We ran RPBE//rev-vdW-DF2 on the splitting of surface-bound BOC(CH3)(CHC(CH3)(O)) into surface-bound acac and one B adatom on the (321) face of Mo (acac: acetylacetonate) (remark: not checked against measurements) and found that its reaction energy E_rxn, non-interacting separate adsorbates is -0.12 eV.
When C2H4 adsorbed on Al/Ni-terminated NiAl(110) precovered with 4.3 CN per nm² (0.94 nm² cell) is calculated with RPBE//rev-vdW-DF2 (remark: the same calculation in rev-vdW-DF2 missed its lab check on clean surfaces; the search may have missed a lower arrangement of the layer), the adsorption energy E_ads (negative = bound) is 0.10 eV and the ΔΔE_ads vs. clean surface (positive = weaker binding) is -0.01 eV.
We ran r²SCAN on r²SCAN+rVV10 geometries on a C atom (bonded to 3 H and C) of intact adsorbed BuPO3H2 on hydroxylated monoclinic HfO2(-111) surface (2.3 terminal OH/nm², 2.3 bridging OH/nm²) (surface coverage 0.76 nm⁻²) (remark: at best metastable, as a reacted form is lower) and found that its ground-state q_Bader(C) is 0.04 e, its final-state Bader charge of C, including the core-hole charge is -1.08 e and its adsorbate Bader electron gain in the core-hole state (overstates charge transfer) is 0.06.
When hcp Ru asymmetric 64° GB (8 -9 1 12)/(3 2 -5 -18) with interstitial C (number 21 of 106 candidate sites, most stable first, ranked by a machine-learned force field, solute areal density 0.8 nm⁻²) is calculated with r²SCAN + Landauer transport (remark: this method missed its lab check on pure metals' clean boundaries), the change in specific resistance relative to the clean grain boundary is -0.001 fΩ m², the areal resistance is 0.690 fΩ m², the average probability that an electron coming from the (8 -9 1 12) grain is reflected is 53.4 %, the average probability that an electron coming from the (3 2 -5 -18) grain is reflected is 55.3 % and the G/A (Landauer) is 0.7877 ×10¹⁵ S/m².
We ran r2SCAN on an O atom (bonded to 2 Ga and 1 Zn; 3.31 Å from the defect) at an O vacancy holding one H (charge -1; as H on metal; the missing O was bonded to 2 Ga and 1 Zn; nearest metals Ga at 1.4 Å, Zn at 1.5 Å, Ga at 2.1 Å, Zn at 3.1 Å and Ga at 3.3 Å) in gallium zinc oxide (amorphous, 2 Ga per 1 Zn) (remark: not checked against measurements; a learned potential made the glass; metals trap two of the electrons, and in HSE06 such forms are almost never as stable as charge +1; without the cell's charged background, about 0.2 eV higher per unit of positive charge; with the core hole its sign may differ) and found that its initial-state O 1s core-level binding energy shift relative to the O average in the defect-free film is -0.29 eV and its initial-state ΔBE(O 1s) vs. the same atom without the defect is -0.24 eV.
We ran r²SCAN+rVV10 on ZnO:Mg (16.7 cat%), layered hexagonal structure with the layers fixed flat (epitaxially strained to the (0001) plane of the wurtzite phase at +2% biaxial strain, single Zn40Mg8O48 SQS) and found that its unit-cell volume per cation site is 21.74 Å3, its axial ratio is 1.402 and its (σxx + σyy)/2 with z along the plane normal, tensile positive is -12.4 GPa.
When the reaction Si-H + H2O → Si-OH + H2 of one molecule with one Si-H bond in hydrogenated a-SiCN containing 39 atom % H (Si36N22C28H54 supercell) (at one 1.49 Å bond picked for a low transition state, with the attacked Si bonded to 1 H, 2 N and 1 C, and the leaving H to 1 Si, at the transition state) is calculated with r²SCAN+rVV10 (remark: the glass is a bond-switching model; other bonds change too), the net Bader charge of the silicon atom under attack is 2.82 e, the atoms-in-molecules (AIM) net charge of the leaving hydrogen is -0.02 e, the Bader charge of the oxygen from the molecule is -1.40 e and the Bader charge q(H) of the transferred atom is 0.02 e.
When an O atom (bonded to 3 In and 1 Ga; 3.45 Å from the defect) at an O vacancy holding one H (charge -1; as H on metal; the missing O was bonded to 1 In, 1 Ga and 1 Zn; nearest metals In at 1.9 Å, Ga at 2.1 Å, Zn at 2.1 Å, Ga at 2.8 Å and Ga at 3.2 Å) in amorphous InGaZnO4 is calculated with r2SCAN (remark: such values missed their lab check; a learned potential made the glass; it may ionize in a larger cell; metals trap two of the electrons, and in HSE06 such forms are almost never as stable as charge +1), the ¹⁷O quadrupolar coupling constant C_Q is 1.93 MHz and the asymmetry ηQ of the quadrupole coupling tensor is 0.69.